Computed values

Q: What does B2GP-PLYP-D3(BJ)//ωB97X-D3(BJ) give for gaseous thd (name: the neutral radical of the 2,2,6,6-tetramethyl-3,5-heptanedionato ligand)?
A: The adiabatic electron affinity is 2.89 eV.

Task: estimate the PBE0-D3(BJ)//ωB97X-D3(BJ) result for the reaction Ru(NH2)3(g) + e⁻ → Ru(NH2)2⁻(g) + NH2(g) (remark: not checked against measurements; a structure keeps a stray imaginary mode).
Answer: thermochemical threshold energy at 0 K 2.27 eV

Q: What does r2SCAN on r2SCAN+rVV10 geometries give for an O atom (in O3; bonded to O, and to Si of the surface) of reacted O3 (turned into CH3O3 (with CH3 from the slab, on Si)) on α-cristobalite SiO2(101) surface with 2.4 OSi(CH3)3 and 2.4 OH groups per nm² (coverage 0.61 × 10¹⁴ cm⁻²) (remark: one of several forms of this termination; other products may be lower)?
A: The Bader charge of O (ground state) is -0.82 e.

Q: What does ωB97M-V/C-PCM//B3LYP-D4 give for Ge–Ge bond scission by OH⁻ in water for the germanium model cluster Ge(GeH3)F2–GeH3 (with 3 extra explicit water molecules and 1 M etchant, via an associative route) (remark: this method missed its lab check; the change with temperature is unreliable; ωB97M-V's barriers for Ge and SiGe are far above those from measured etch rates)?
A: The log10 of the Eyring rate per bond in s⁻¹ (80 °C, 1 mol/L of etchant) is -1.4.

Q: What does r2SCAN with a full core hole give for an O atom (neighbours In at 2.07 Å (which has 5 O), In at 2.17 Å (6 O), In at 2.24 Å (6 O); 2.66 Å from the defect) at an O vacancy (charge +2; the missing O was bonded to 4 In; nearest metals In at 2.1 Å, In at 2.2 Å, In at 2.3 Å, In at 2.7 Å and In at 3.5 Å) in In2O3 with an amorphous structure (1 eV broadening, energies calibrated against the measured ZnO peak) (remark: not checked against measurements; a learned potential made the glass; the structure isn't a minimum in HSE06; includes a lasting rearrangement of the glass)?
A: The peak cross-section of the O K-edge absorption (1st of 4 peaks) is 1.02 Mb, the peak cross-section of the O K-edge absorption (2nd of 4 peaks) is 0.53 Mb, the peak cross-section of the O K-edge absorption (3rd of 4 peaks) is 0.75 Mb and the peak cross-section of the O K-edge absorption (4th of 4 peaks) is 0.53 Mb.

Q: What does rev-vdW-DF2 give for the platinum (111) surface with adsorbed BH (simulation cell of 1.29 nm² in the surface plane) (remark: the surface itself rearranges)?
A: The work function (17.1 per nm²) is 5.09 eV and the mean Bader charge per adsorbate (17.1 per nm²) is 0.36 e.

Q: What does ωB97X-D3(BJ) give for gaseous CHFClBr⁺ (doublet, cation of: bromochlorofluoromethane)?
A: The Hirshfeld spin population on the H atom is 0.00, the Hirshfeld spin population on the F atom is 0.00, the Hirshfeld spin population on the Cl atom is 0.35 and the Hirshfeld spin population on the Br atom is 0.64.

Q: What does a collision-limit estimate on ωB97M(2)//PBE0-D3(BJ) with Lindemann falloff give for the gas-phase reaction Pt(PF3)4 → Pt(PF3)3 + PF3 (remark: not checked against measurements)?
A: The log10 of an upper bound on the rate constant in s⁻¹ (300 °C, in 100 Pa of N2) is 6.6.